Computed values

* CuGaTe₂(110) [I4̄2d]/InAs(110) [F4̄3m] junction: r2SCAN+rVV10 VBM of CuGaTe₂ relative to InAs 0.51 eV
* B₄C(010) [Cm]/CeO₂(111) [Fm3̄m] junction: r2SCAN+rVV10 with HSE06 band edges VBM of B₄C relative to CeO₂ 1.58 eV, CBM of B₄C relative to CeO₂ 1.89 eV
* CdZnTe₂(001) [P4̄m2] [zincblende (100)]/MnO(100) [Fm3̄m] junction: r2SCAN+rVV10 with HSE06 band edges VBM of CdZnTe₂ relative to MnO 0.86 eV, CBM of CdZnTe₂ relative to MnO -0.62 eV
* Bi₂MoO₆(110) [Pca2₁]/KN₃(112) [I4/mcm] junction: r2SCAN+rVV10 with HSE06 band edges VBM of Bi₂MoO₆ relative to KN₃ -1.02 eV, CBM of Bi₂MoO₆ relative to KN₃ -3.50 eV
* Bi₄Si₃O₁₂(110) [I4̄3d]/CuBS₂(101) [I4̄2d] junction: r2SCAN+rVV10 with HSE06 band edges VBM of Bi₄Si₃O₁₂ relative to CuBS₂ -1.62 eV
* Si₂N₂O(110) [Cmc2₁]/MgTa₂O₆(101) [P4₂/mnm] junction: r2SCAN+rVV10 with HSE06 band edges VBM of Si₂N₂O relative to MgTa₂O₆ 0.76 eV, CBM of Si₂N₂O relative to MgTa₂O₆ 2.97 eV
* Fm-3m Mg2Si(111) on P-3m1 La2O3(0001): r2SCAN+rVV10 with HSE06 band edges VBM of Mg₂Si relative to La₂O₃ 3.37 eV, CBM of Mg₂Si relative to La₂O₃ -1.36 eV
* CaBr₂(100) [Pnnm]/HfZrO₄(110) [P1̄] [baddeleyite (110)] junction: r2SCAN+rVV10 with HSE06 band edges VBM of CaBr₂ relative to HfZrO₄ 0.23 eV, CBM of CaBr₂ relative to HfZrO₄ 0.74 eV
* Ba₄Sb₂O(001) [I4/mmm]/GaP(110) [F4̄3m] junction: r2SCAN+rVV10 with HSE06 band edges VBM of Ba₄Sb₂O relative to GaP 0.88 eV, CBM of Ba₄Sb₂O relative to GaP -0.38 eV
* I41/amd HfSiO4(100) on Fm-3m CaF2(111): r2SCAN+rVV10 with HSE06 band edges VBM of HfSiO₄ relative to CaF₂ 1.22 eV, CBM of HfSiO₄ relative to CaF₂ -0.98 eV
* InGaAs₂(001) [P4̄m2] [zincblende (100)]/CdSnP₂(100) [I4̄2d] junction, lattice match 3: HSE06 (remark: not checked against measurements) VBM of InGaAs₂ relative to CdSnP₂ 0.38 eV, CBM of InGaAs₂ relative to CdSnP₂ -0.24 eV
* MgSiAs₂(001) [I4̄2d]/AlAs(100) [F4̄3m] junction, lattice match 2: HSE06 (remark: not checked against measurements) VBM of MgSiAs₂ relative to AlAs 0.27 eV, CBM of MgSiAs₂ relative to AlAs 0.05 eV
* BaTe(100) [Fm3̄m]/WO₃(001) [P4/nmm] junction: r2SCAN+rVV10 with HSE06 band edges VBM of BaTe relative to WO₃ 2.40 eV, CBM of BaTe relative to WO₃ 2.78 eV
* I-42d AgGaSe2(110) on I-42d AgInS2(110), fit 3: HSE06 (remark: this method missed its lab check) VBM of AgGaSe₂ relative to AgInS₂ 0.44 eV, CBM of AgGaSe₂ relative to AgInS₂ 0.38 eV
* AlGaN₂(100) [Pmc2₁] [wurtzite (11-20)]/ZnSe(110) [F4̄3m] junction: r2SCAN+rVV10 with HSE06 band edges VBM of AlGaN₂ relative to ZnSe -0.85 eV, CBM of AlGaN₂ relative to ZnSe 1.20 eV
* Ca₂Sn(001) [Pnma]/AgScSe₂(101̄4) [P3̄m1] junction: r2SCAN+rVV10 with HSE06 band edges VBM of Ca₂Sn relative to AgScSe₂ 1.21 eV, CBM of Ca₂Sn relative to AgScSe₂ 0.24 eV
* R-3m Sr2NI(0001) on I4/mmm Ca4As2O(101): r2SCAN+rVV10 with HSE06 band edges VBM of Sr₂NI relative to Ca₄As₂O -2.17 eV, CBM of Sr₂NI relative to Ca₄As₂O -1.23 eV
* Pmc21 AlInN2(010) [wurtzite (10-10)] on I-42m Ag2ZnSnS4(001): r2SCAN+rVV10 with HSE06 band edges VBM of AlInN₂ relative to Ag₂ZnSnS₄ -0.51 eV, CBM of AlInN₂ relative to Ag₂ZnSnS₄ 0.68 eV
* MgF₂(101) [P4₂/mnm]/IrF₃(112̄0) [R3̄c] junction: r2SCAN+rVV10 with HSE06 band edges VBM of MgF₂ relative to IrF₃ -4.00 eV, CBM of MgF₂ relative to IrF₃ 2.41 eV
* HfO₂(110) [Pca2₁]/Cu₂SiS₃(010) [Cc] junction: r2SCAN+rVV10 with HSE06 band edges VBM of HfO₂ relative to Cu₂SiS₃ -3.65 eV, CBM of HfO₂ relative to Cu₂SiS₃ -0.11 eV
* CuBr(110) [F4̄3m]/AlInP₂(112) [P4̄m2] [zincblende (110)] junction, lattice match 2: r2SCAN+rVV10 with HSE06 band edges (remark: not checked against measurements) VBM of CuBr relative to AlInP₂ -0.09 eV, CBM of CuBr relative to AlInP₂ -0.09 eV
* ZnSiAs₂(100) [I4̄2d]/GaAs(100) [F4̄3m] junction, lattice match 2: r2SCAN+rVV10 with HSE06 band edges (remark: not checked against measurements) VBM of ZnSiAs₂ relative to GaAs -0.16 eV, CBM of ZnSiAs₂ relative to GaAs 0.23 eV
* InF₃(101̄1) [R3̄c]/CuBS₂(101) [I4̄2d] junction: r2SCAN+rVV10 with HSE06 band edges VBM of InF₃ relative to CuBS₂ -5.32 eV, CBM of InF₃ relative to CuBS₂ -1.62 eV
* Dy₂O₃(110) [Ia3̄]/MgS(100) [Fm3̄m] junction: r2SCAN+rVV10 with HSE06 band edges (remark: 4f levels left out) VBM of Dy₂O₃ relative to MgS -2.02 eV, CBM of Dy₂O₃ relative to MgS -0.36 eV